First-principles data

formula  symmetry  method  remark  ρλ along the a axis at constant λ [×10⁻¹⁶ Ω m²]  ρλ along the c axis at constant λ [×10⁻¹⁶ Ω m²]  product of bulk resistivity and electron mean free path, averaged over current directions, with constant mean free path [×10⁻¹⁶ Ω m²]
rhodium monotelluride (RhTe)  P6_3/mmc  r2SCAN + SOC  not checked against measurements  12.7  8.63  11.0